| formula | space group | case | method | result |
|---|---|---|---|---|
| elemental chromium | Im-3m, cubic | - | RPBE | DOS near E<sub>F</sub> (about ±0.2 eV) 0.697 states/eV per atom; Fermi velocity averaged over the Fermi surface 5.766 10⁵ m/s |
| Pt2Al3 | P-3m1 | +3% biaxial strain in the (0001) plane | MACE-MPA-0 (machine-learned potential) | V/N 16.8 Å³ per atom |